{"formula": "C2H12F6N6Ti", "sg": "C2/m", "case": "-1.2% biaxial strain in the (001) plane", "xc": "r2SCAN0", "calculated electronic band gap [eV]": 5.43}